Computed values

| Formula | Symmetry | System | Theory | Remark | Result |
|---|---|---|---|---|---|
| HgCd2 | I4/mmm | r2SCAN structure | r²SCAN + Boltzmann transport with a constant relaxation time | this method missed its lab check on Hall coefficients for a constant mean free path; the mean Hall coefficient's sign depends on the scattering that is assumed | weak-field ordinary Hall coefficient at 295 K with the magnetic field along the a axis -0.239 ×10⁻¹⁰ m³/C; ordinary weak-field Hall coefficient at 295 K with the field along the c axis (negative for electron-like carriers) -0.662 ×10⁻¹⁰ m³/C; orientation-averaged normal Hall coefficient at 295 K (low field, negative for n-type conduction) -0.380 ×10⁻¹⁰ m³/C |
| LaAuAl3 | I4mm | r2SCAN structure | PBEsol + Boltzmann transport with a constant mean free path | the same calculation in r2SCAN missed its lab check | weak-field ordinary Hall coefficient at 295 K with the magnetic field along the a axis 3.60 ×10⁻¹⁰ m³/C; ordinary weak-field Hall coefficient at 295 K with the field along the c axis (negative for electron-like carriers) 4.43 ×10⁻¹⁰ m³/C; orientation-averaged normal Hall coefficient at 295 K (low field, negative for n-type conduction) 3.88 ×10⁻¹⁰ m³/C |
| Mo2RuB2 | Pnnm | r2SCAN structure, axes c < a < b | r²SCAN+SOC + Boltzmann transport with a constant relaxation time | the same calculation in r2SCAN missed its lab check on Hall coefficients for a constant mean free path; the mean Hall coefficient's sign depends on the scattering that is assumed; so anisotropic that a polycrystal's value can lie far from the mean | weak-field ordinary Hall coefficient at 295 K with the magnetic field along the a axis -2.48 ×10⁻¹⁰ m³/C; weak-field ordinary Hall coefficient at 295 K with the magnetic field along the b axis 0.476 ×10⁻¹⁰ m³/C; ordinary weak-field Hall coefficient at 295 K with the field along the c axis (negative for electron-like carriers) 0.770 ×10⁻¹⁰ m³/C; orientation-averaged normal Hall coefficient at 295 K (low field, negative for n-type conduction) -0.410 ×10⁻¹⁰ m³/C |
| Hf2Cd | I4/mmm | - | RPBE + Boltzmann transport with electron-phonon scattering | the same calculation in r2SCAN missed its lab check on Hall coefficients for a constant mean free path | weak-field ordinary Hall coefficient at 295 K with the magnetic field along the a axis 20.9 ×10⁻¹⁰ m³/C; ordinary weak-field Hall coefficient at 295 K with the field along the c axis (negative for electron-like carriers) 4.20 ×10⁻¹⁰ m³/C; orientation-averaged normal Hall coefficient at 295 K (low field, negative for n-type conduction) 15.4 ×10⁻¹⁰ m³/C; phonon-limited Hall mobility at 295 K from direction-averaged transport coefficients 38 cm² V⁻¹ s⁻¹ |
| ScNiGe | Pnma | r2SCAN structure, axes b < a < c | r²SCAN + Boltzmann transport with a constant mean free path | this method missed its lab check; so anisotropic that a polycrystal's value can lie far from the mean | weak-field ordinary Hall coefficient at 295 K with the magnetic field along the a axis 3.66 ×10⁻¹⁰ m³/C; weak-field ordinary Hall coefficient at 295 K with the magnetic field along the b axis 2.67 ×10⁻¹⁰ m³/C; ordinary weak-field Hall coefficient at 295 K with the field along the c axis (negative for electron-like carriers) 2.15 ×10⁻¹⁰ m³/C; orientation-averaged normal Hall coefficient at 295 K (low field, negative for n-type conduction) 2.83 ×10⁻¹⁰ m³/C |
| SrNiIn4 | Cmcm | r2SCAN structure, axes a < c < b | LAK + Boltzmann transport with a constant mean free path | the same calculation in r2SCAN missed its lab check | weak-field ordinary Hall coefficient at 295 K with the magnetic field along the a axis -1.32 ×10⁻¹⁰ m³/C; weak-field ordinary Hall coefficient at 295 K with the magnetic field along the b axis 0.054 ×10⁻¹⁰ m³/C; ordinary weak-field Hall coefficient at 295 K with the field along the c axis (negative for electron-like carriers) 3.32 ×10⁻¹⁰ m³/C; orientation-averaged normal Hall coefficient at 295 K (low field, negative for n-type conduction) 0.683 ×10⁻¹⁰ m³/C |
| Hf4CuP | P4/mcc | r2SCAN structure | r²SCAN + Boltzmann transport with a constant relaxation time | this method missed its lab check on Hall coefficients for a constant mean free path | weak-field ordinary Hall coefficient at 295 K with the magnetic field along the a axis 1.22 ×10⁻¹⁰ m³/C; ordinary weak-field Hall coefficient at 295 K with the field along the c axis (negative for electron-like carriers) 1.91 ×10⁻¹⁰ m³/C; orientation-averaged normal Hall coefficient at 295 K (low field, negative for n-type conduction) 1.45 ×10⁻¹⁰ m³/C |
| C14 WBe2 | - | r2SCAN structure | r²SCAN+SOC + Boltzmann transport with a constant mean free path | the same calculation in r2SCAN missed its lab check; the mean Hall coefficient's sign depends on the scattering that is assumed | weak-field ordinary Hall coefficient at 295 K with the magnetic field along the a axis 4.43 ×10⁻¹⁰ m³/C; ordinary weak-field Hall coefficient at 295 K with the field along the c axis (negative for electron-like carriers) 2.62 ×10⁻¹⁰ m³/C; orientation-averaged normal Hall coefficient at 295 K (low field, negative for n-type conduction) 3.83 ×10⁻¹⁰ m³/C |